{"formula": "initially clean Ge(100)-p(2×2) with buckled dimers after adsorption of 3.1 S atoms per nm²", "case": "reaction H2S(g) → S(surface) + H2(g), simulation cell with a 1.28 nm² cross-section parallel to the surface", "xc": "(RPA+rSE)@PBEsol//r²SCAN+rVV10", "remark": "r2SCAN+rVV10 missed its lab check on metals; a rebuilt layer, which a real surface needn't reach", "integral reaction energy at this coverage, averaged from zero coverage [eV]": -1.09}